Calculations on a surface Ru atom (bonded to H and 9 Ru, and to Si of the adsorbate; 0.1 Å above the adsorbate-free surface's top heavy atom; one of 3 alike) beside the adsorbed product of the step SiH3* → SiH2* + H* (earlier: SiH4 dissociates at its bond to H) on bare Ru(0001) (coverage 0.99 per nm²) with PBEsol ΔSCF on r²SCAN+rVV10 geometries (remark: its lab check passed, but had no case like this; the product may have lower forms) yield a Ru 3d5/2 core-electron binding energy (CEBE) from E<sub>F</sub> on a scale anchored to one measured line of 279.65 eV and a Ru 3d5/2 core-level shift with respect to the substrate line of -0.35 eV.